DFT results

* Li6Cu4Be5Sn4SiS20 (I-4): r2SCANh ΔHf -0.95 eV atom⁻¹
* UCo15Ga16 (Fm-3m), no spin: r²SCAN ΔHf -0.04 eV atom⁻¹